{"compound": "tetragonal Li₂InBS₄", "space_group": "I4̄, tetragonal", "method": "DFT-PBEsol", "remark": "without LO-TO splitting", "highest zone-center phonon frequency [cm-1]": 632}
{"compound": "monoclinic Sr₄GeSeI₂", "space_group": "P2/m, monoclinic", "method": "PET-OMat-S (machine-learned potential)", "formation energy [eV/atom]": -1.42}
{"compound": "orthorhombic Ta₂NiIrPt₂Zn₂", "space_group": "C222, orthorhombic", "system": "biaxial ε_∥ = +0.8%, (001) plane", "method": "DFT-PBEsol", "lowest optical phonon at the zone centre (negative if imaginary) [cm⁻¹]": 65.12}
{"compound": "SrAl2Ge2O8", "space_group": "P-3", "method": "DFT-r2SCAN", "lattice constant a [Å]": 5.314, "lattice constant c [Å]": 7.766, "density [g/cm³]": 3.627, "mean distance to the nearest neighbour [Å]": 1.796, "mean distance from Al to its 4 nearest neighbours [Å]": 1.752}